Relaxed structures from a DFT study of interstitial C near the interface of SiO2 on the polar faces of 4H-SiC (model 3)

They can include metastable forms and reference structures, such as a clean host or a free molecule. Learned potentials proposed many of the starting structures, and made any amorphous part.

A periodic cell (C92H8O62Si119, charge -2), relaxed in r2SCAN:
281
Lattice="11.0972 0 0 -0.4268 11.089 0 -0.2774 0.1456 26.3739" pbc="T T T"
C 8.038 0.792 0.643
C 4.134 4.499 0.574
C 3.281 7.487 0.555
C 5.517 9.648 0.639
C 0.042 0.057 0.712
C 5.039 1.529 0.659
C 1.964 2.192 0.707
C 10.131 3.013 0.697
C 7.142 3.763 0.652
C 1.159 5.224 0.703
C 6.322 6.708 0.72
C 0.335 8.176 0.748
C 9.303 5.963 0.758
C 8.512 8.988 0.785
C 2.422 10.416 0.8
Si 3.724 2.752 1.204
Si 2.87 5.739 1.234
Si 4.195 10.89 1.25
Si 9.777 1.267 1.258
Si 6.743 2.028 1.294
Si 0.728 3.501 1.304
Si 8.856 4.243 1.306
Si 5.86 4.982 1.282
Si -0.101 6.458 1.336
Si 8.038 7.203 1.313
Si 5.024 7.941 1.267
Si 2.031 8.663 1.337
Si 7.179 10.188 1.346
Si 10.229 9.447 1.373
Si 1.633 0.555 1.582
C 3.732 2.757 3.124
C 2.891 5.726 3.131
C 5.022 7.941 3.149
C 9.734 1.278 3.176
C 6.734 2.022 3.176
C 0.746 3.501 3.188
C 8.861 4.237 3.194
C 5.871 4.977 3.16
C -0.096 6.46 3.21
C 8.028 7.214 3.192
C 2.04 8.672 3.211
C 10.169 9.426 3.236
C 7.17 10.17 3.207
C 4.177 10.894 3.154
C 1.619 0.56 3.362
Si 6.305 0.298 3.834
Si 8.445 2.51 3.829
Si 5.442 3.256 3.803
Si 2.46 3.989 3.789
Si 10.574 4.74 3.847
Si 7.585 5.477 3.824
Si 4.594 6.213 3.792
Si 1.613 6.941 3.828
Si 6.742 8.435 3.814
Si 3.754 9.173 3.812
Si 3.349 1.046 3.864
Si 0.316 1.8 3.892
Si 9.736 7.697 3.862
Si 0.754 9.906 3.888
Si 8.883 10.654 3.861
C 6.305 0.292 5.722
C 3.334 1.037 5.747
C 8.442 2.513 5.723
C 5.447 3.253 5.7
C 2.463 3.972 5.669
C 10.583 4.743 5.738
C 7.587 5.475 5.716
C 4.604 6.21 5.668
C 1.619 6.944 5.697
C 6.754 8.432 5.686
C 3.755 9.175 5.683
C 0.73 9.937 5.724
C 8.872 10.648 5.75
C 0.323 1.796 5.768
C 9.735 7.694 5.751
Si 6.727 2.019 6.348
Si 5.87 4.985 6.341
Si 2.898 5.687 6.295
Si 5.05 7.937 6.296
Si 2.01 8.709 6.278
Si 1.609 0.552 6.398
Si 9.72 1.284 6.386
Si 3.742 2.766 6.361
Si 0.769 3.519 6.389
Si 8.876 4.246 6.358
Si -0.071 6.471 6.393
Si 8.023 7.202 6.364
Si 10.155 9.416 6.418
Si 7.162 10.145 6.369
Si 4.173 10.879 6.374
C 2.917 5.675 8.133
C 5.062 7.925 8.145
C 1.983 8.757 8.064
C 6.722 2.013 8.227
C 3.738 2.76 8.243
C 8.883 4.25 8.236
C 5.874 4.979 8.23
C 8.026 7.199 8.248
C 1.608 0.555 8.29
C 9.721 1.281 8.259
C 0.782 3.535 8.279
C -0.059 6.475 8.283
C 10.168 9.405 8.308
C 7.153 10.129 8.255
C 4.168 10.872 8.256
Si 3.277 7.481 8.564
Si 7.163 3.751 8.84
Si 8.008 0.77 8.863
Si 5 1.516 8.874
Si 2.038 2.279 8.922
Si 10.167 3.011 8.88
Si 4.15 4.492 8.875
Si 1.25 5.295 8.946
Si 9.327 5.986 8.888
Si 6.304 6.715 8.861
Si 8.461 8.915 8.923
Si 5.422 9.615 8.892
Si 2.458 10.356 8.908
Si 10.569 11.132 8.935
Si 0.442 8.174 8.987
C 2.769 7.692 10.143
C 7.986 0.757 10.739
C 7.156 3.749 10.706
C 4.987 1.507 10.761
C 2.029 2.286 10.84
C 10.145 2.994 10.764
C 4.132 4.463 10.789
C 9.322 5.982 10.777
C 6.312 6.711 10.754
C 8.424 8.908 10.844
C 5.408 9.605 10.792
C 2.422 10.428 10.827
C 10.965 0.066 10.854
C 1.198 5.24 10.864
C 0.264 8.238 10.925
Si 6.708 2.012 11.285
Si 8.878 4.25 11.318
Si 5.854 4.983 11.313
Si 9.655 1.29 11.427
Si 0.738 3.517 11.439
Si 8.019 7.157 11.444
C 3.352 7.315 11.426
Si 7.12 10.121 11.401
Si 4.134 10.858 11.404
Si 1.59 0.556 11.463
Si 3.75 2.755 11.472
Si -0.074 6.499 11.485
Si 5.048 7.887 11.544
Si 2.037 8.674 11.48
Si 10.109 9.444 11.549
Si 2.876 5.613 11.668
C 6.705 1.994 13.1
C 8.905 4.259 13.149
C 5.845 4.982 13.138
C 0.702 3.508 13.338
C 7.128 10.116 13.29
C 4.171 10.869 13.302
C 1.578 0.586 13.359
C 9.597 1.307 13.357
C -0.061 6.491 13.41
C 8.027 7.112 13.394
C 5.082 7.887 13.419
C 3.779 2.759 13.485
C 10.121 9.476 13.523
C 2.856 5.608 13.627
C 2.04 8.757 13.555
Si 6.3 0.331 13.78
Si 3.337 1.003 13.941
Si 0.219 1.788 13.866
Si 8.275 2.655 13.86
Si 5.635 3.292 13.899
Si 10.519 4.767 13.902
Si 7.529 5.266 13.891
Si 4.641 6.134 13.931
Si 6.767 8.364 13.931
Si 9.717 7.687 14.035
Si 3.834 9.153 14.026
Si 8.76 10.679 14.017
Si 2.376 3.879 14.137
Si 1.643 7.004 14.09
Si 0.775 9.992 14.13
C 7.159 3.723 15.118
O 6.4 0.565 15.405
O 0.041 1.829 15.487
O 4.948 5.934 15.543
H 9.699 7.646 15.521
O 3.369 0.829 15.578
O 10.247 4.848 15.55
O 6.786 8.317 15.57
O 4.242 9.155 15.676
O 8.433 10.742 15.662
O 2.01 3.567 15.768
O 1.691 7.165 15.756
O 0.911 10.271 15.796
H 7.168 3.715 16.203
Si 5.578 8.777 16.547
Si 7.076 11.146 16.464
Si 2.343 0.16 16.629
Si 0.944 2.595 16.572
Si 10.522 4.864 17.132
Si 4.755 6.076 17.119
Si 1.861 6.714 17.282
O 6.292 10.008 17.343
O 1.642 1.414 17.416
O 7.852 1.27 17.468
O 3.219 5.895 17.534
O -0.091 3.375 17.552
O 0.644 5.763 17.637
O 5.257 7.557 17.573
O 2.703 10.524 17.837
O 5.545 4.89 17.873
O 9.323 5.518 18.022
O 1.815 7.828 18.466
Si 7.585 1.682 18.977
O 7.047 3.199 19.115
Si 5.723 4.115 19.265
Si 9.62 6.266 19.448
Si 2.572 10.523 19.44
O 10.485 7.656 19.46
O 6.514 0.69 19.707
O 4.464 3.17 19.656
Si 0.895 8.213 19.744
O 8.991 1.586 19.781
O 3.831 9.614 19.933
O 1.152 9.823 19.874
O 8.166 6.646 20.029
O 3.067 0.925 20.095
O 5.95 5.218 20.427
O 10.418 5.164 20.355
O 5.892 7.882 20.525
Si 3.846 2.171 20.781
Si 6.766 6.557 20.816
Si 4.775 8.932 21.048
O 1.331 7.616 21.2
Si 6.275 0.601 21.317
Si 9.053 1.682 21.384
O 5.028 1.548 21.704
O 2.909 3.035 21.768
O 9.411 3.181 21.828
Si 10.353 4.488 21.817
O 5.572 10.159 21.77
O 10.137 0.655 21.986
O 7.61 1.223 21.992
O 3.811 8.109 22.041
O 2.784 5.688 22.083
Si 2.462 7.265 22.302
O 7.111 6.423 22.396
O 0.687 4.134 22.452
Si 2.29 4.247 22.629
O 9.644 5.567 22.768
O 8.743 9.634 23.225
Si 8.265 6.007 23.437
Si 9.507 11.053 23.426
O 2.014 7.59 23.86
O -0.119 11.011 24.087
O 2.713 4.19 24.204
O 8.687 7.287 24.308
O 9.038 0.836 24.437
Si 8.059 8.745 24.397
O 7.781 4.908 24.483
O 6.453 8.615 24.479
O 7.149 2.43 24.634
O 5.293 4.137 24.576
O 5.975 11.102 24.631
O 4.089 6.408 24.721
O 3.969 9.112 24.652
Si 3.181 7.732 25.038
Si 3.933 4.827 25.093
Si 7.602 0.993 25.172
Si 6.766 3.874 25.182
Si 5.394 9.675 25.166
Si 0.827 0.397 25.537
O 1.362 1.974 25.656
O 1.756 10.559 25.745
O 8.526 9.462 25.756
H 4.777 1.661 25.935
H 9.877 3.179 25.973
H 0.826 5.364 25.979
H 9.062 6.111 26.045
H 6.067 6.845 26
H 0.053 8.331 26.024

A periodic cell (C92H8O62Si119, charge -1, net moment 1 μB), relaxed in r2SCAN:
281
Lattice="11.0972 0 0 -0.4268 11.089 0 -0.2774 0.1456 26.3739" pbc="T T T"
C 8.041 0.797 0.649
C 4.133 4.501 0.585
C 3.283 7.489 0.57
C 0.046 0.059 0.725
C 5.039 1.532 0.675
C 1.968 2.191 0.728
C 10.137 3.018 0.707
C 7.143 3.767 0.659
C 1.163 5.225 0.719
C 6.322 6.713 0.732
C 5.518 9.652 0.652
C 9.309 5.968 0.764
C 0.341 8.177 0.764
C 8.518 8.99 0.794
C 2.424 10.416 0.816
Si 3.726 2.756 1.217
Si 2.873 5.742 1.247
Si 9.781 1.27 1.259
Si 6.745 2.032 1.297
Si 0.733 3.503 1.317
Si 8.858 4.247 1.307
Si 5.86 4.986 1.288
Si -0.096 6.459 1.345
Si 8.042 7.206 1.315
Si 5.024 7.946 1.28
Si 7.184 10.193 1.347
Si 4.197 10.892 1.263
Si 2.036 8.664 1.351
Si 10.238 9.45 1.385
Si 1.635 0.552 1.599
C 3.733 2.764 3.142
C 9.74 1.283 3.181
C 6.736 2.027 3.183
C 0.753 3.503 3.207
C 8.864 4.241 3.199
C 5.87 4.983 3.171
C 2.893 5.732 3.15
C -0.088 6.461 3.224
C 8.033 7.217 3.196
C 5.023 7.947 3.17
C 2.046 8.671 3.231
C 7.177 10.175 3.21
C 4.178 10.896 3.174
C 10.184 9.43 3.256
C 1.625 0.552 3.386
Si 6.309 0.302 3.836
Si 8.448 2.514 3.828
Si 5.444 3.261 3.81
Si 2.466 3.999 3.808
Si 10.575 4.741 3.85
Si 7.585 5.48 3.825
Si 4.594 6.217 3.807
Si 1.618 6.947 3.847
Si 6.749 8.441 3.809
Si 3.751 9.176 3.835
Si 3.353 1.053 3.875
Si 0.322 1.798 3.895
Si 9.74 7.699 3.861
Si 0.774 9.895 3.921
Si 8.89 10.659 3.856
C 6.307 0.297 5.728
C 8.443 2.516 5.725
C 5.448 3.261 5.709
C 2.468 3.992 5.7
C 10.581 4.742 5.744
C 7.585 5.481 5.721
C 4.597 6.22 5.692
C 1.617 6.952 5.727
C 6.767 8.442 5.679
C 3.749 9.178 5.72
C 8.883 10.656 5.744
C 3.338 1.05 5.762
C 0.332 1.79 5.774
C 9.739 7.698 5.75
C 0.765 9.913 5.783
Si 6.727 2.026 6.348
Si 5.867 4.993 6.348
Si 2.888 5.712 6.338
Si 5.068 7.953 6.292
Si 1.621 0.552 6.407
Si 9.724 1.289 6.378
Si 3.746 2.78 6.374
Si 0.769 3.515 6.383
Si 8.87 4.248 6.356
Si -0.078 6.468 6.386
Si 8.027 7.209 6.355
Si 2.036 8.676 6.373
Si 10.156 9.421 6.402
Si 7.173 10.155 6.355
Si 4.176 10.891 6.381
C 5.117 7.967 8.117
C 6.72 2.023 8.23
C 8.873 4.25 8.237
C 5.859 4.994 8.238
C 2.874 5.724 8.201
C 8.04 7.207 8.236
C 2.026 8.666 8.237
C 7.177 10.155 8.239
C 1.62 0.541 8.305
C 9.727 1.286 8.251
C 3.736 2.79 8.261
C 0.77 3.511 8.273
C -0.077 6.472 8.281
C 10.156 9.424 8.291
C 4.16 10.889 8.266
Si 3.419 7.471 8.713
Si 7.15 3.761 8.839
Si 10.997 0.058 8.93
Si 8.017 0.79 8.857
Si 4.995 1.538 8.877
Si 2.046 2.275 8.928
Si 10.152 3.006 8.877
Si 4.134 4.537 8.915
Si 1.202 5.241 8.916
Si 9.313 5.983 8.881
Si 6.322 6.725 8.851
Si 0.344 8.197 8.942
Si 8.452 8.923 8.912
Si 5.458 9.659 8.865
Si 2.466 10.351 8.938
C 3.775 7.536 10.378
C 8.012 0.797 10.73
C 7.143 3.76 10.704
C 6.435 6.704 10.736
C 10.972 0.07 10.847
C 4.977 1.525 10.765
C 2.033 2.271 10.847
C 10.127 2.983 10.76
C 4.111 4.504 10.83
C 1.129 5.174 10.828
C 9.343 5.971 10.767
C 8.438 8.923 10.831
C 5.515 9.719 10.757
C 0.245 8.23 10.872
C 2.433 10.363 10.851
Si 6.709 2.025 11.283
Si 8.869 4.249 11.315
Si 5.86 5.014 11.309
Si 5.194 7.964 11.311
Si 9.658 1.3 11.428
Si 0.705 3.477 11.434
Si 8.077 7.157 11.436
C 2.814 7.29 11.378
Si 7.175 10.181 11.387
Si 4.166 10.863 11.395
Si 1.594 0.546 11.466
Si 3.749 2.768 11.493
Si -0.084 6.471 11.464
Si 10.1 9.454 11.519
Si 2.755 5.547 11.674
Si 1.862 8.751 11.672
C 6.697 2 13.096
C 8.893 4.26 13.144
C 5.839 4.989 13.132
C 5 7.881 13.22
C 0.689 3.502 13.333
C 7.122 10.122 13.266
C 4.167 10.875 13.288
C 1.573 0.584 13.361
C 9.589 1.302 13.357
C -0.076 6.49 13.392
C 8.02 7.116 13.37
C 3.772 2.759 13.497
C 10.116 9.471 13.499
C 2.823 5.598 13.621
C 1.998 8.765 13.592
Si 6.298 0.335 13.771
Si 6.718 8.357 13.831
Si 3.333 1.003 13.948
Si 0.206 1.786 13.87
Si 8.265 2.657 13.862
Si 5.629 3.3 13.899
Si 10.504 4.763 13.9
Si 7.519 5.273 13.885
Si 4.614 6.139 13.873
Si 9.697 7.689 14.028
Si 3.823 9.154 13.967
Si 8.747 10.668 14.009
Si 2.36 3.866 14.148
Si 1.609 6.986 14.112
Si 0.74 10.013 14.161
C 7.151 3.731 15.116
O 6.41 0.562 15.393
O 0.033 1.817 15.488
O 10.242 4.858 15.544
O 4.914 5.993 15.488
H 9.696 7.651 15.512
O 6.698 8.276 15.463
O 3.362 0.807 15.578
O 4.212 9.114 15.605
O 8.431 10.699 15.648
O 1.991 3.559 15.77
O 1.649 7.165 15.761
O 0.885 10.278 15.812
H 7.158 3.723 16.201
Si 5.544 8.75 16.495
Si 7.078 11.118 16.452
Si 2.336 0.159 16.644
Si 0.924 2.59 16.581
Si 10.504 4.863 17.134
Si 4.738 6.067 17.077
Si 1.846 6.703 17.29
O 6.278 9.963 17.288
O 1.636 1.416 17.419
O 7.871 1.221 17.466
O -0.124 3.366 17.543
O 3.204 5.876 17.489
O 5.234 7.547 17.537
O 0.64 5.74 17.639
O 5.529 4.872 17.81
O 2.702 10.515 17.835
O 9.311 5.531 18.015
O 1.82 7.811 18.472
Si 7.591 1.67 18.966
O 7.039 3.186 19.049
Si 5.72 4.107 19.215
Si 9.614 6.274 19.447
O 10.49 7.656 19.45
Si 2.575 10.522 19.444
O 4.463 3.168 19.625
O 6.522 0.68 19.698
Si 0.897 8.21 19.75
O 8.992 1.598 19.779
O 3.833 9.613 19.931
O 1.154 9.819 19.867
O 8.162 6.669 20.019
O 3.067 0.929 20.084
O 10.405 5.166 20.349
O 5.957 5.219 20.364
O 5.878 7.875 20.528
Si 3.849 2.179 20.764
Si 6.76 6.551 20.8
Si 4.772 8.934 21.054
O 1.327 7.618 21.207
Si 6.278 0.601 21.311
Si 9.055 1.685 21.384
O 5.033 1.555 21.684
O 2.921 3.05 21.753
O 9.412 3.183 21.829
Si 10.353 4.491 21.814
O 5.572 10.162 21.769
O 10.138 0.659 21.99
O 7.611 1.225 21.987
O 2.791 5.698 22.09
O 3.802 8.126 22.052
Si 2.459 7.272 22.312
O 0.693 4.139 22.438
O 7.103 6.386 22.378
Si 2.296 4.252 22.624
O 9.647 5.566 22.77
O 8.747 9.641 23.235
Si 8.261 6.001 23.428
Si 9.511 11.06 23.432
O 2.012 7.594 23.871
O -0.116 11.022 24.097
O 2.713 4.189 24.202
O 8.676 7.287 24.294
O 9.04 0.839 24.446
Si 8.064 8.749 24.404
O 7.782 4.913 24.491
O 6.457 8.624 24.496
O 7.149 2.435 24.641
O 5.29 4.139 24.588
O 5.972 11.108 24.644
O 4.086 6.409 24.735
O 3.969 9.114 24.667
Si 3.179 7.735 25.048
Si 3.928 4.827 25.097
Si 7.602 0.999 25.175
Si 6.766 3.879 25.186
Si 5.393 9.68 25.175
Si 0.832 0.398 25.547
O 1.37 1.974 25.678
O 8.546 9.451 25.767
O 1.758 10.557 25.763
H 4.772 1.661 25.951
H 9.89 3.187 25.983
H 0.832 5.362 25.994
H 6.061 6.853 26.011
H 0.062 8.333 26.04
H 9.071 6.118 26.05

A periodic cell (C92H8O62Si119, charge -1, net moment 1 μB), relaxed in r2SCAN:
281
Lattice="11.0972 0 0 -0.4268 11.089 0 -0.2774 0.1456 26.3739" pbc="T T T"
C 4.131 4.491 0.59
C 3.282 7.479 0.573
C 0.046 0.047 0.73
C 8.041 0.785 0.652
C 5.038 1.519 0.679
C 1.967 2.178 0.734
C 10.137 3.006 0.708
C 7.142 3.757 0.659
C 1.163 5.214 0.724
C 6.322 6.703 0.738
C 5.518 9.64 0.657
C 9.308 5.959 0.77
C 0.341 8.167 0.773
C 8.52 8.979 0.802
C 2.423 10.404 0.823
Si 3.725 2.744 1.219
Si 9.78 1.258 1.261
Si 6.745 2.021 1.297
Si 0.733 3.491 1.319
Si 8.858 4.236 1.307
Si 5.859 4.975 1.29
Si 2.873 5.733 1.251
Si 8.041 7.196 1.322
Si 5.022 7.935 1.284
Si 4.197 10.879 1.268
Si -0.095 6.449 1.352
Si 2.037 8.652 1.36
Si 10.239 9.44 1.393
Si 7.183 10.181 1.352
Si 1.634 0.538 1.605
C 3.732 2.75 3.143
C 9.738 1.27 3.182
C 6.735 2.014 3.183
C 0.753 3.49 3.208
C 8.864 4.229 3.199
C 5.87 4.971 3.173
C 2.893 5.721 3.157
C -0.087 6.451 3.232
C 8.031 7.207 3.204
C 5.021 7.934 3.176
C 2.048 8.658 3.242
C 7.175 10.161 3.218
C 4.177 10.88 3.18
C 10.187 9.419 3.267
C 1.623 0.535 3.393
Si 6.308 0.29 3.838
Si 8.447 2.503 3.827
Si 5.444 3.248 3.808
Si 2.466 3.986 3.808
Si 7.586 5.468 3.825
Si 4.595 6.205 3.811
Si 6.742 8.427 3.822
Si 3.752 9.16 3.847
Si 3.352 1.039 3.875
Si 0.319 1.785 3.895
Si 10.575 4.73 3.851
Si 1.62 6.936 3.859
Si 9.739 7.688 3.866
Si 0.778 9.878 3.938
Si 8.889 10.647 3.861
C 6.306 0.285 5.729
C 8.443 2.506 5.723
C 5.449 3.246 5.706
C 2.469 3.976 5.699
C 10.583 4.734 5.743
C 7.587 5.469 5.719
C 4.601 6.204 5.697
C 1.624 6.94 5.745
C 6.752 8.425 5.7
C 3.752 9.161 5.738
C 8.879 10.644 5.749
C 3.336 1.032 5.76
C 0.327 1.777 5.771
C 9.737 7.689 5.753
C 0.773 9.89 5.809
Si 6.728 2.014 6.347
Si 5.873 4.975 6.345
Si 2.897 5.692 6.341
Si 5.053 7.928 6.324
Si 1.618 0.543 6.407
Si 9.72 1.28 6.379
Si 3.748 2.761 6.366
Si 0.767 3.503 6.377
Si 8.873 4.238 6.354
Si -0.079 6.461 6.39
Si 8.027 7.195 6.356
Si 2.053 8.656 6.414
Si 10.152 9.41 6.409
Si 7.167 10.142 6.359
Si 4.175 10.88 6.382
C 6.721 2.011 8.226
C 3.738 2.756 8.245
C 8.879 4.245 8.232
C 5.869 4.973 8.229
C 2.893 5.686 8.2
C 8.041 7.198 8.234
C 5.08 7.926 8.175
C 7.162 10.139 8.242
C 1.607 0.542 8.297
C 9.717 1.28 8.252
C 0.769 3.504 8.26
C -0.071 6.477 8.279
C 2.058 8.65 8.312
C 10.15 9.42 8.293
C 4.158 10.875 8.264
Si 7.161 3.746 8.838
Si 3.4 7.391 8.803
Si 10.986 0.058 8.933
Si 8.009 0.779 8.859
Si 5.002 1.519 8.878
Si 2.043 2.275 8.924
Si 10.154 3.004 8.876
Si 4.153 4.474 8.908
Si 1.204 5.233 8.905
Si 9.322 5.978 8.885
Si 6.342 6.697 8.855
Si 8.444 8.914 8.916
Si 5.448 9.64 8.87
Si 2.452 10.381 8.941
Si 0.335 8.205 8.967
C 3.694 7.165 10.551
C 7.992 0.773 10.73
C 7.168 3.743 10.699
C 6.421 6.678 10.732
C 10.952 0.087 10.846
C 4.989 1.494 10.759
C 2.03 2.299 10.835
C 10.144 2.999 10.755
C 4.152 4.41 10.804
C 1.185 5.225 10.79
C 9.36 5.984 10.766
C 8.4 8.92 10.828
C 5.428 9.644 10.757
C 2.405 10.458 10.836
C 0.2 8.281 10.877
Si 6.708 2.016 11.282
Si 8.885 4.258 11.311
Si 5.869 4.97 11.302
Si 5.136 7.88 11.347
Si 9.646 1.312 11.428
Si 0.736 3.531 11.416
Si 8.068 7.148 11.433
Si 7.118 10.151 11.384
Si 4.145 10.862 11.401
Si 1.566 0.603 11.462
Si 3.761 2.739 11.483
Si 2.869 5.686 11.524
Si -0.04 6.504 11.459
C 2.649 7.482 11.487
Si 10.054 9.478 11.524
Si 1.773 8.931 11.703
C 6.7 2.004 13.094
C 8.902 4.27 13.138
C 5.852 4.988 13.123
C 4.996 7.88 13.241
C 0.701 3.538 13.308
C 7.103 10.126 13.261
C 4.159 10.884 13.284
C 1.558 0.615 13.357
C 9.587 1.32 13.356
C -0.061 6.512 13.374
C 8.02 7.122 13.366
C 3.778 2.762 13.477
C 2.876 5.628 13.536
C 10.096 9.494 13.5
C 1.97 8.835 13.619
Si 6.287 0.344 13.77
Si 6.714 8.36 13.835
Si 3.324 1.018 13.939
Si 0.207 1.829 13.86
Si 8.267 2.67 13.858
Si 5.631 3.305 13.893
Si 10.515 4.79 13.883
Si 7.527 5.276 13.88
Si 4.626 6.132 13.875
Si 1.651 7.01 14.034
Si 9.706 7.701 14.017
Si 3.811 9.17 13.972
Si 8.73 10.686 14.002
Si 2.387 3.909 14.091
Si 0.711 10.057 14.186
C 7.155 3.737 15.111
O 6.39 0.569 15.392
O 0.047 1.884 15.478
O 10.23 4.881 15.525
O 4.921 5.979 15.492
H 9.709 7.659 15.501
O 6.701 8.282 15.467
O 3.361 0.815 15.566
O 4.213 9.129 15.606
O 8.413 10.72 15.64
O 2.017 3.625 15.725
O 1.721 7.16 15.702
O 0.843 10.343 15.834
H 7.165 3.73 16.196
Si 5.542 8.755 16.495
Si 7.061 11.131 16.451
Si 2.328 0.205 16.646
Si 0.959 2.66 16.553
Si 10.504 4.908 17.111
Si 4.734 6.066 17.079
Si 1.863 6.738 17.244
O 6.273 9.971 17.289
O 1.669 1.492 17.404
O 7.854 1.236 17.462
O -0.079 3.43 17.531
O 3.199 5.884 17.497
O 5.23 7.55 17.533
O 0.614 5.83 17.589
O 5.526 4.876 17.819
O 2.689 10.553 17.836
O 9.307 5.544 18.013
O 1.83 7.851 18.431
Si 7.588 1.677 18.967
O 7.044 3.195 19.062
Si 5.725 4.117 19.224
Si 9.623 6.286 19.442
O 10.503 7.665 19.445
Si 2.578 10.535 19.445
O 4.468 3.179 19.641
O 6.517 0.69 19.701
Si 0.915 8.216 19.726
O 8.992 1.588 19.773
O 3.84 9.624 19.922
O 1.163 9.826 19.872
O 8.176 6.682 20.028
O 3.072 0.937 20.096
O 10.414 5.175 20.343
O 5.967 5.232 20.369
O 5.89 7.89 20.518
Si 3.854 2.185 20.776
Si 6.769 6.566 20.799
Si 4.78 8.944 21.044
O 1.357 7.607 21.176
Si 6.281 0.609 21.314
Si 9.062 1.68 21.378
O 5.039 1.564 21.696
O 2.92 3.047 21.765
O 9.431 3.177 21.816
Si 10.357 4.495 21.805
O 5.575 10.17 21.769
O 10.139 0.65 21.99
O 7.617 1.23 21.987
O 3.816 8.13 22.046
O 2.812 5.696 22.092
Si 2.475 7.271 22.297
O 0.696 4.157 22.437
O 7.101 6.406 22.382
Si 2.298 4.258 22.627
O 9.635 5.558 22.763
O 8.75 9.631 23.241
Si 8.255 6 23.427
Si 9.512 11.051 23.432
O 2.022 7.59 23.858
O -0.115 11.012 24.1
O 2.705 4.192 24.209
O 8.682 7.276 24.304
O 9.041 0.828 24.449
Si 8.069 8.739 24.411
O 7.768 4.911 24.486
O 6.463 8.615 24.506
O 7.154 2.427 24.644
O 5.283 4.121 24.593
O 5.972 11.1 24.649
O 4.091 6.401 24.743
O 3.972 9.106 24.671
Si 3.18 7.727 25.044
Si 3.925 4.819 25.102
Si 7.604 0.989 25.177
Si 6.763 3.87 25.185
Si 5.396 9.671 25.179
Si 0.831 0.384 25.552
O 1.372 1.959 25.685
O 8.552 9.44 25.775
O 1.756 10.54 25.77
H 4.77 1.645 25.954
H 9.89 3.174 25.984
H 0.832 5.354 25.999
H 6.062 6.846 26.017
H 0.063 8.325 26.049
H 9.071 6.114 26.056
